Task: estimate the DFT-PBEsol result for cubic silver (Fm-3m) ((001) biaxial strain, ε = -0.75%).
Answer: distance from silver to the furthest atom in its first coordination sphere 2.873 Å